DFT results

Q: What does Boltzmann equation in the hybrid HSE06 give for BaMgSi (Pnma) (temperature: 60)?
A: The orientationally averaged κph at T = 60 K from the BTE with HSE06 force constants is 28.17 W/mK, the HSE06-BTE phonon thermal conductivity at 60 K, minimised over all directions is 19.17 W/mK, the κL,max/κL,min at 60 K (HSE06, BTE) is 1.75, the phonon ⟨Γ/ω⟩ at 60 K (HSE06, BTE) is 0.22 % and the ratio of coherences' conductivity κC to total lattice thermal conductivity at 60 K (Boltzmann equation, HSE06) is 0.11 %.